First-principles data

Sr₂Fe₂OS₂H₂ (I4/mmm)
functional: HSE06
magnetic moment: 0.89 μB/atom

Ti₃Rh (Cmcm)
functional: PET-OMAD-S (machine-learned potential)
shear modulus (Hill average): 50.93 GPa
Young's modulus (Hill average): 136.2 GPa
Poisson's ratio (Hill average): 0.338
longitudinal speed of sound in a polycrystal: 5.542 km/s
transverse speed of sound in a polycrystal: 2.745 km/s
elastic Debye temperature: 370.8 K

BaSb₂B₂O₇ (R32)
functional: AM05
calculated band gap: 2.43 eV

Ti₂CoAl₈ (P4/mmm)
functional: PBEsol+DMFT
largest lasting moment of a d shell in the paramagnet: 0.153 μB
largest instantaneous moment of a d shell: 1.658 μB
mass enhancement of the quasiparticles: 1.129

HfTaCu (I4mm)
functional: MS2
remark: doubtful: it includes the strain energy of another functional's geometry
formation energy: 0.04 eV/atom

MgCuZn₃O₅ (Imm2)
functional: r²SCAN
density: 5.162 g/cm³
mean distance to the nearest neighbour: 1.963 Å
lattice constant a: 3.199 Å
lattice constant b: 3.202 Å
lattice constant c: 22.86 Å
mean distance from the Cu site to its 4 nearest neighbours: 1.969 Å

AgAl5 (P-3m1)
functional: HSE06
density of states within about 0.2 eV of the Fermi level: 0.318 states/eV per atom

Pb₃HgSnTe₅ (R3m)
functional: PET-OMAD-S (machine-learned potential)
volume: 31.6 Å³/atom

calcium zirconate (CaZrO₃) (Cmcm)
functional: GW (G0W0@r2SCAN)
calculated band gap: 4.90 eV

PbSnSSe (R3m)
functional: r²SCAN
electron effective mass: 0.19 m_e

Ba₂LaSbO₆ (Fm3̄m), on the lattice of Ba2HoSbO6
functional: PBEsol
lowest optical phonon at the zone centre (negative if imaginary): -153.9 cm⁻¹

iridium monoboride (IrB) (P6₃/mmc)
functional: PBEsol
remark: without LO-TO splitting
highest zone-center phonon: 665 cm-1

Ag₃Cu (I4/mmm)
functional: r²SCAN
volume: 15.9 Å³/atom

V₄W (R3̄m)
functional: PET-MAD-S 1.6 (machine-learned potential)
formation energy: -0.05 eV/atom

Ag₃CuCl₄ (I4̄2m)
functional: PBEsol
formation energy: -0.41 eV/atom

Mg₆AlGa (P4/mmm)
functional: PET-OMat-S (machine-learned potential)
bulk modulus: 34 GPa

V₂MoS₅Te (P3m1)
functional: rVV10
volume: 19.3 Å³/atom

LuSbO₄ (I4₁/a), on the lattice of LaSbO4
functional: HISS
remark: without LO-TO splitting
highest zone-center phonon: 708 cm-1

Cd₂Pb₃S₃Se₂ (Imm2)
functional: HSEsol
calculated smallest direct gap: 1.438 eV
hole mass (harmonic mean over directions): 1.581 m_e

Sr₂FeO₃ (Immm)
functional: HSE06
largest spin moment on one atom: 3.537 μB
measured: Sr2FeO3 (phase not stated): ordered moment = 3.1 μB (for Fe)

Sr3S2Se (P-3m1)
functional: rMGGAC
electron effective mass: 0.41 m_e

Ca₂Ag₈ZnHg (P6̄m2)
functional: PBEsol
density: 8.287 g/cm³
mean distance to the nearest neighbour: 2.817 Å
lattice constant a: 5.569 Å
lattice constant c: 9.019 Å
mean distance from the Ca site to its 18 nearest neighbours: 3.461 Å

InSbTe4 (C2/m)
functional: PBEsol
lattice constant a: 13.39 Å
lattice constant b: 4.327 Å
lattice constant c: 7.503 Å
density: 6.887 g/cm³
mean distance to the nearest neighbour: 3.012 Å
β of the conventional cell: 124.1 °

ZrAgAl (Amm2)
functional: r2SCAN+SOC
calculated band gap: 0.00 eV

In₂Ga₂AlAs₅ (R3m)
functional: HLE17
remark: doubtful: the gap is so narrow that the bands may be crossed or inverted
calculated band gap: 0.12 eV

α-hafnium, -0.5% biaxial strain in the (10-10) plane
functional: PBEsol
density of states within about 0.2 eV of the Fermi level: 0.805 states/eV per atom
mean Fermi velocity: 3.931 10⁵ m/s
Drude plasma energy (mean over directions): 4.240 eV
resistivity times mean free path, ρλ (mean over directions): 13.84 10⁻¹⁶ Ω m²
energy relative to the unstrained cell: 0.823 meV/atom
mean in-plane stress, positive in tension: -1.169 GPa

ScNb₂Si (P4/mmm), on the lattice of ScNb2Al
functional: r²SCAN
remark: doubtful
mean Fermi velocity: 2.986 10⁵ m/s

Al₃P₂As (Imm2)
functional: PBEsol
calculated smallest direct gap: 1.447 eV

Lu2In2GaN5 (R-3m)
functional: SevenNet-l3i5 (machine-learned potential)
formation energy: -0.67 eV/atom

Zn4Se3Te (Pmm2)
functional: r2SCAN+rVV10
volume: 23.7 Å³/atom

NaO3 (P21), at 5 GPa
functional: r²SCAN
remark: doubtful: two programs disagree under PBEsol
lattice constant c: 6.166 Å

Co2CuAl (Fm-3m)
functional: PBEsol
lowest optical phonon at the zone centre (negative if imaginary): 208.2 cm⁻¹